Crystal	Symmetry	Method	Hole eff. mass (directional harmonic avg.) [m_0]	expt.
Li2CuVS4	P-42m	BLYP	1.803	-
TiSiC2	P3m1	DFT-PBE	0.334	-
ordered ZnSe0.4Te0.6	R3m	PBEsol+U	0.254	-
rhombohedral diantimony tritelluride	R-3m	r²SCAN+D3(BJ)	0.075	hole mass 0.34 m_e (trigonal, density-of-states)